DFT (PBEsol) gives TlAgI2 (I4/mcm) (at a pressure of 1 GPa) (remark: without LO-TO splitting) a highest phonon wavenumber at q = 0 (without LO–TO splitting) of 142 cm⁻¹.
hybrid DFT (HSE06) gives CuAg3In2 (P2/m) (remark: without LO-TO splitting) a highest phonon wavenumber at q = 0 (without LO–TO splitting) of 147 cm⁻¹.